First-principles data

We ran DFT-PBEsol on Ca2CdO3 (P-3m1) and found that its modulus of rigidity (Hill average) is 63.03 GPa, its aggregate Young's modulus Y (VRH) is 161.8 GPa, its elastic stiffness constant C11 is 217.8 GPa, its elastic stiffness constant C12 is 82.09 GPa and its elastic stiffness constant C13 is 79.36 GPa. When Ba3CoV2O9 (P-3m1) is calculated with PET-OMat-S (machine-learned potential), the modulus of rigidity (Hill average) is 68.29 GPa, the aggregate Young's modulus Y (VRH) is 173.8 GPa, the elastic stiffness constant C11 is 242.2 GPa, the elastic stiffness constant C12 is 79.98 GPa, the elastic stiffness constant C13 is 60.27 GPa and the elastic stiffness constant C33 is 261.6 GPa. We ran DFT-PBEsol on Hg5ZnS2Te4 (No. 156) and found that its modulus of rigidity (Hill average) is 14.85 GPa, its aggregate Young's modulus Y (VRH) is 40.30 GPa, its elastic stiffness constant C11 is 70.01 GPa, its elastic stiffness constant C12 is 34.91 GPa, its elastic stiffness constant C13 is 32.82 GPa and its elastic stiffness constant C33 is 81.49 GPa. We ran PET-OMat-S (machine-learned potential) on TiMoGe2Si2 (No. 22) and found that its modulus of rigidity (Hill average) is 112.1 GPa, its aggregate Young's modulus Y (VRH) is 272.3 GPa, its Poisson's ratio νH in the Hill approximation is 0.215, its polycrystalline longitudinal sound velocity is 6.891 km/s, its transverse elastic wave velocity in the polycrystal is 4.152 km/s and its Debye characteristic temperature from elastic data is 558.0 K. When Ga2AlAs2Sb (No. 156) is calculated with PET-OMAD-S (machine-learned potential), the modulus of rigidity (Hill average) is 31.05 GPa, the aggregate Young's modulus Y (VRH) is 78.97 GPa, the elastic stiffness constant C11 is 99.40 GPa, the elastic stiffness constant C12 is 39.92 GPa, the elastic stiffness constant C13 is 29.78 GPa and the elastic stiffness constant C33 is 122.1 GPa. When SrAg6Sn2 (No. 123) is calculated with SevenNet-l3i5 (machine-learned potential) (remark: doubtful: it relaxed to a cell whose proportions differ from the given one's by over 8%), the modulus of rigidity (Hill average) is 14.06 GPa, the aggregate Young's modulus Y (VRH) is 38.83 GPa, the elastic stiffness constant C11 is 72.11 GPa, the elastic stiffness constant C12 is 33.63 GPa, the elastic stiffness constant C13 is 53.31 GPa and the elastic stiffness constant C33 is 75.18 GPa. When Ba3As2S8 (P-3m1) is calculated with DFT-PBEsol, the modulus of rigidity (Hill average) is 17.63 GPa, the aggregate Young's modulus Y (VRH) is 45.64 GPa, the elastic stiffness constant C11 is 57.84 GPa, the elastic stiffness constant C12 is 31.01 GPa and the elastic stiffness constant C13 is 14.29 GPa. When RbKSnCl6 (I-4) is calculated with DFT-r2SCAN, the modulus of rigidity (Hill average) is 5.52 GPa, the aggregate Young's modulus Y (VRH) is 14.61 GPa, the elastic stiffness constant C11 is 25.30 GPa, the elastic stiffness constant C12 is 6.23 GPa and the elastic stiffness constant C13 is 10.80 GPa. We ran EAM (force field) on FePd4Pt4 (C2/m) and found that its modulus of rigidity (Hill average) is 68.21 GPa, its aggregate Young's modulus Y (VRH) is 188.2 GPa, its Poisson's ratio νH in the Hill approximation is 0.380, its polycrystalline longitudinal sound velocity is 4.655 km/s, its transverse elastic wave velocity in the polycrystal is 2.050 km/s and its Debye characteristic temperature from elastic data is 283.6 K. We ran MACE-MPA-0 (machine-learned potential) on SnIr3O8 (No. 71) and found that its modulus of rigidity (Hill average) is 79.04 GPa, its aggregate Young's modulus Y (VRH) is 211.6 GPa, its Poisson's ratio νH in the Hill approximation is 0.339, its polycrystalline longitudinal sound velocity is 5.725 km/s, its transverse elastic wave velocity in the polycrystal is 2.828 km/s and its Debye characteristic temperature from elastic data is 418.4 K. When La2AgSi2 (No. 12) is calculated with PET-OMAD-S (machine-learned potential), the modulus of rigidity (Hill average) is 41.29 GPa, the aggregate Young's modulus Y (VRH) is 102.8 GPa, the Poisson's ratio νH in the Hill approximation is 0.245, the polycrystalline longitudinal sound velocity is 4.383 km/s, the transverse elastic wave velocity in the polycrystal is 2.547 km/s and the Debye characteristic temperature from elastic data is 295.6 K. We ran MACE-MPA-0 (machine-learned potential) on Ru2Co2Al7 (C2/m) (remark: doubtful: it relaxed to a cell whose proportions differ from the given one's by over 8%) and found that its modulus of rigidity (Hill average) is 62.83 GPa, its aggregate Young's modulus Y (VRH) is 164.4 GPa, its Poisson's ratio νH in the Hill approximation is 0.308, its polycrystalline longitudinal sound velocity is 6.446 km/s, its transverse elastic wave velocity in the polycrystal is 3.394 km/s and its Debye characteristic temperature from elastic data is 467.8 K. When Sr3Fe2O4Br2 (No. 139) (keeping the Sr3Fe2O4Cl2 lattice) is calculated with PET-OMat-S (machine-learned potential), the modulus of rigidity (Hill average) is 42.10 GPa, the aggregate Young's modulus Y (VRH) is 106.9 GPa, the elastic stiffness constant C11 is 158.5 GPa, the elastic stiffness constant C12 is 93.72 GPa, the elastic stiffness constant C13 is 38.04 GPa and the elastic stiffness constant C33 is 91.52 GPa. When Sr3SnS (No. 221) is calculated with vdW-DF2, the modulus of rigidity (Hill average) is 19.16 GPa, the aggregate Young's modulus Y (VRH) is 47.25 GPa, the elastic stiffness constant C11 is 74.08 GPa, the elastic stiffness constant C12 is 7.20 GPa, the elastic stiffness constant C44 is 12.96 GPa and the Poisson's ratio νH in the Hill approximation is 0.233. We ran EAM (force field) on Fe2Co3PdNi2 (Cmmm) and found that its modulus of rigidity (Hill average) is 52.36 GPa, its aggregate Young's modulus Y (VRH) is 141.2 GPa, its Poisson's ratio νH in the Hill approximation is 0.348, its polycrystalline longitudinal sound velocity is 4.989 km/s, its transverse elastic wave velocity in the polycrystal is 2.408 km/s and its Debye characteristic temperature from elastic data is 354.2 K. When Ge4Sn2SeTe5 (No. 156) is calculated with MACE-MPA-0 (machine-learned potential), the modulus of rigidity (Hill average) is 12.86 GPa, the aggregate Young's modulus Y (VRH) is 33.53 GPa, the elastic stiffness constant C11 is 65.17 GPa, the elastic stiffness constant C12 is 20.00 GPa, the elastic stiffness constant C13 is 20.30 GPa and the elastic stiffness constant C33 is 27.80 GPa. When Sr2PtCd (No. 160) is calculated with PET-MAD-S 1.6 (machine-learned potential), the modulus of rigidity (Hill average) is 11.74 GPa, the aggregate Young's modulus Y (VRH) is 31.67 GPa, the elastic stiffness constant C11 is 63.64 GPa, the elastic stiffness constant C12 is 47.64 GPa, the elastic stiffness constant C13 is 17.68 GPa and the elastic stiffness constant C33 is 41.60 GPa. When Co3PtCu3 (No. 160) is calculated with SevenNet-l3i5 (machine-learned potential), the modulus of rigidity (Hill average) is 68.79 GPa, the aggregate Young's modulus Y (VRH) is 186.0 GPa, the elastic stiffness constant C11 is 346.5 GPa, the elastic stiffness constant C12 is 180.6 GPa, the elastic stiffness constant C13 is 121.0 GPa and the elastic stiffness constant C33 is 355.1 GPa. When ZnPo (F-43m) is calculated with PET-MAD-S 1.6 (machine-learned potential), the modulus of rigidity (Hill average) is 18.08 GPa, the aggregate Young's modulus Y (VRH) is 47.38 GPa, the elastic stiffness constant C11 is 56.78 GPa, the elastic stiffness constant C12 is 33.94 GPa, the elastic stiffness constant C44 is 24.61 GPa and the Poisson's ratio νH in the Hill approximation is 0.310. We ran SevenNet-l3i5 (machine-learned potential) on EuIr2Sb2 (No. 139) and found that its modulus of rigidity (Hill average) is 14.24 GPa, its aggregate Young's modulus Y (VRH) is 40.17 GPa, its elastic stiffness constant C11 is 110.1 GPa, its elastic stiffness constant C12 is 69.28 GPa, its elastic stiffness constant C13 is 64.64 GPa and its elastic stiffness constant C33 is 77.17 GPa. When HfPdAu (No. 107) (keeping the HfPdCu lattice) is calculated with PET-OMat-S (machine-learned potential), the modulus of rigidity (Hill average) is 71.61 GPa, the aggregate Young's modulus Y (VRH) is 196.2 GPa, the elastic stiffness constant C11 is 282.1 GPa, the elastic stiffness constant C12 is 255.0 GPa, the elastic stiffness constant C13 is 187.3 GPa and the elastic stiffness constant C33 is 456.2 GPa. When cobalt(III) oxide (Co2O3) (No. 206) is calculated with SevenNet-0 (machine-learned potential), the modulus of rigidity (Hill average) is 22.64 GPa, the aggregate Young's modulus Y (VRH) is 60.10 GPa, the elastic stiffness constant C11 is 129.7 GPa, the elastic stiffness constant C12 is 22.07 GPa, the elastic stiffness constant C44 is 11.54 GPa and the Poisson's ratio νH in the Hill approximation is 0.327. When TaMo6Cr (Cm) is calculated with MACE-MPA-0 (machine-learned potential), the modulus of rigidity (Hill average) is 103.2 GPa, the aggregate Young's modulus Y (VRH) is 277.1 GPa, the ω_max(Γ) of the simulation cell is 247.2 cm⁻¹, the ΔE relative to the Cmmm configuration is -2.042 meV/atom, the Poisson's ratio νH in the Hill approximation is 0.343 and the polycrystalline longitudinal sound velocity is 6.333 km/s. When TaTi2SiC4 (No. 156) is calculated with PET-OMat-S (machine-learned potential), the modulus of rigidity (Hill average) is 65.56 GPa, the aggregate Young's modulus Y (VRH) is 175.0 GPa, the elastic stiffness constant C11 is 277.0 GPa, the elastic stiffness constant C12 is 124.7 GPa, the elastic stiffness constant C13 is 141.1 GPa and the elastic stiffness constant C33 is 225.4 GPa. We ran PET-MAD-S 1.6 (machine-learned potential) on Ga4Al3P2As5 (No. 44) and found that its modulus of rigidity (Hill average) is 42.07 GPa, its aggregate Young's modulus Y (VRH) is 104.8 GPa, its Poisson's ratio νH in the Hill approximation is 0.246, its empirical Vickers hardness estimate is 6.352 GPa, its polycrystalline longitudinal sound velocity is 5.407 km/s and its transverse elastic wave velocity in the polycrystal is 3.139 km/s. When NbTi3P2 (No. 107) is calculated with DFT-PBEsol, the modulus of rigidity (Hill average) is 95.10 GPa, the aggregate Young's modulus Y (VRH) is 242.6 GPa, the elastic stiffness constant C11 is 253.8 GPa, the elastic stiffness constant C12 is 151.3 GPa, the elastic stiffness constant C13 is 112.8 GPa and the elastic stiffness constant C33 is 370.5 GPa. When Pd7PbP2 (No. 139) is calculated with PET-OMat-S (machine-learned potential), the modulus of rigidity (Hill average) is 37.66 GPa, the aggregate Young's modulus Y (VRH) is 103.4 GPa, the Poisson's ratio νH in the Hill approximation is 0.372, the polycrystalline longitudinal sound velocity is 4.229 km/s, the transverse elastic wave velocity in the polycrystal is 1.908 km/s and the Debye characteristic temperature from elastic data is 252.8 K. We ran DFT-PBEsol on RuCo2NiAl2 (No. 156) and found that its modulus of rigidity (Hill average) is 95.94 GPa, its aggregate Young's modulus Y (VRH) is 249.5 GPa, its elastic stiffness constant C11 is 382.8 GPa, its elastic stiffness constant C12 is 145.3 GPa, its elastic stiffness constant C13 is 99.11 GPa and its elastic stiffness constant C33 is 423.2 GPa. When NbCo4Mo (No. 12) is calculated with MACE-MPA-0 (machine-learned potential), the modulus of rigidity (Hill average) is 65.55 GPa, the aggregate Young's modulus Y (VRH) is 176.8 GPa, the Poisson's ratio νH in the Hill approximation is 0.349, the polycrystalline longitudinal sound velocity is 5.539 km/s, the transverse elastic wave velocity in the polycrystal is 2.668 km/s and the Debye characteristic temperature from elastic data is 382.1 K. When fluorite-type LaH2 (Fm-3m) is calculated with MACE-MPA-0 (machine-learned potential), the modulus of rigidity (Hill average) is 39.43 GPa, the aggregate Young's modulus Y (VRH) is 100.3 GPa, the elastic stiffness constant C11 is 109.0 GPa, the elastic stiffness constant C12 is 55.81 GPa, the elastic stiffness constant C44 is 51.33 GPa and the Poisson's ratio νH in the Hill approximation is 0.273. When VGa2O4 (No. 74) is calculated with CHGNet 0.3.0 (machine-learned potential), the modulus of rigidity (Hill average) is 41.94 GPa, the aggregate Young's modulus Y (VRH) is 114.5 GPa, the Poisson's ratio νH in the Hill approximation is 0.365, the polycrystalline longitudinal sound velocity is 6.021 km/s, the transverse elastic wave velocity in the polycrystal is 2.772 km/s and the Debye characteristic temperature from elastic data is 417.4 K. We ran MACE-MPA-0 (machine-learned potential) on IrNi12Ga3 (No. 123) and found that its modulus of rigidity (Hill average) is 81.79 GPa, its aggregate Young's modulus Y (VRH) is 214.1 GPa, its elastic stiffness constant C11 is 255.1 GPa, its elastic stiffness constant C12 is 153.3 GPa, its elastic stiffness constant C13 is 155.1 GPa and its elastic stiffness constant C33 is 244.3 GPa.